First-principles data

Calculations on the (11-20) surface plane of CuCrO2 (cuprous chromite) [#166] (terminated by CuCrO2 over CuCrO2) with r2SCAN+U yield an E_surf of 1.59 J m⁻².
With DFT (r2SCAN), we obtain for the (31-1) surface of Ca2Ti3O8 [C2/m] (ending in 2 O over Ti) an E_surf of 0.74 J m⁻².
Calculations on Y3Zn4Ga4 (121) [#71] (terminated by Zn over Ga) with DFT (r2SCAN) yield an E_surf of 1.23 J m⁻².
Calculations on Ba5Bi2P (100) [#15] (terminated by half a layer of Ba over Ba and Bi) with r2SCAN+rVV10 yield an E_surf of 0.51 J m⁻².